RPBE//r2SCAN+rVV10 gives a neutral N atom on C's site in H-covered diamond(111) (periodic cell with a 0.88 nm² cross section) (remark: r2SCAN+rVV10 missed its lab check; a carrier lies partly on the slab's underside; a state is metallic, and so sensitive to the k-mesh; includes a rearrangement of the surface; may include the trapping of the dopant's carrier) a segregation energy from the eighth atomic layer to the second atomic layer (negative if favourable) of -0.36 eV and a segregation energy from the eighth atomic layer to the third atomic layer (negative if favourable) of -0.71 eV.
r2SCAN+rVV10 predicts that a neutral S atom on Si's site in H-covered Si(111) (1.15 nm² cell) (remark: this method missed its lab check) has an energy of segregation from the 8th to the 2nd atomic layer (negative when favoured) of 0.06 eV, an energy of the substituent in layer 3 relative to layer 8 (negative if favourable) of 0.02 eV and a 8th-to-top-layer segregation energy including loss of the site's H as ½ H2(g), negative if favoured of -1.29 eV.
r2SCAN+rVV10 predicts that a neutral Te atom on Si's site in Si(111):H (1.15 nm² slab cell) (remark: this method missed its lab check; includes a rearrangement of the surface) has an energy of segregation from the 8th to the 2nd atomic layer (negative when favoured) of -0.43 eV and an energy of the substituent in layer 3 relative to layer 8 (negative if favourable) of -0.10 eV.